Calculated properties

Q: What does the learned potential PET-MAD give for Cs8Te3 in Pm-3m?
A: The height above the crystal of the lowest other structure found, in a learned potential at its own relaxed structures is -6 meV per atom.

Q: What does the learned potential PET-OMATPES give for H7K2V in P3m1?
A: The height above the crystal of the lowest other structure found, in a learned potential at its own relaxed structures is -138 meV per atom.

Task: estimate the the learned potential PET-MAD result for OsTi2 in I4/mmm.
Answer: height above the crystal of the lowest other structure found, in a learned potential at its own relaxed structures -4 meV per atom

Task: estimate the the learned potential PET-MAD result for Ba2Bi4O9 in Cm.
Answer: height above the crystal of the lowest other structure found, in a learned potential at its own relaxed structures -46 meV per atom

Task: estimate the the learned potential PET-OMATPES result for ScCoSn in P63mc.
Answer: height above the crystal of the lowest other structure found, in a learned potential at its own relaxed structures -53 meV per atom

Task: estimate the the learned potential PET-OMATPES result for MnSnO4 in P2/c.
Answer: height above the crystal of the lowest other structure found, in a learned potential at its own relaxed structures 2 meV per atom

Task: estimate the the learned potential PET-OMATPES result for FePd2Te2 in Ibam.
Answer: height above the crystal of the lowest other structure found, in a learned potential at its own relaxed structures 3 meV per atom

Task: estimate the the learned potential PET-OMATPES result for BiCr2CuO6 in P1.
Answer: height above the crystal of the lowest other structure found, in a learned potential at its own relaxed structures -39 meV per atom